1. molybdenum (110) surface, bare before adsorption, with 28.6 × 10¹⁴ H atoms/cm² adsorbed, removal of one surface atom as MoH2(g), periodic surface cell, 0.84 nm² in area: r2SCAN+rVV10 (remark: not checked against measurements; a rebuilt layer, which a real surface needn't reach; an upper bound) removal energy at the easiest site found, with any ligands taken from the surface 5.71 eV